{"formula": "Na2InGaS4", "sg": "I-4", "xc": "PET-OMAD-S (machine-learned potential)", "enthalpy of formation [eV atom⁻¹]": -0.91}